HSE06 predicts that Ba1 O4 Sb2 (Pccn) has a calculated lowest direct bandgap of 2.52 eV.